DFT results

formula  system  theory  mean Bader charge on Be atoms [e]  mean Bader charge on Hf atoms [e]  mean Bader charge on O atoms [e]
antipolar orthorhombic (Pbca) HfO2 with Be on 3.12% of the cation sites and compensating vacancies on 1.56% of the O sites  clamped to the polar phase's (111) plane at +2% biaxial strain, in its own lowest orientation, one quasi-random Hf31BeO63 cell  r²SCAN+rVV10  1.76  2.73  -1.37